DFT results

When Sc<sub>2</sub>Pd<sub>2</sub>Ge<sub>3</sub> [Cmcm] (cell parameters taken from Sc<sub>2</sub>Ni<sub>2</sub>Ge<sub>3</sub>) is calculated with r2SCAN, the average nearest-neighbour interatomic distance is 2.482 Å and the mean distance between the palladium site and the 10 closest atoms is 2.659 Å.